{"compound": "OH-terminated m-HfO2(-111) (terminal OH: 2.3 nm⁻², bridging OH: 2.3 nm⁻²)", "system": "surface Hf atom (bonded to 6 O and H, and to C of the adsorbate; 1.8 Å below the adsorbate-free surface's top heavy atom) beside intact adsorbed BMe3, coverage 0.76 per nm²", "method": "r2SCAN ΔSCF on r2SCAN+rVV10 geometries", "remark": "its lab check passed, but had no case like this; its calibration, in a metal, may not carry over; less sure for a transition metal in a compound", "Hf 4f7/2 core-level binding energy (CLBE, from the surface's pre-adsorption vacuum level, aligned to one measured peak) [eV]": 21.51}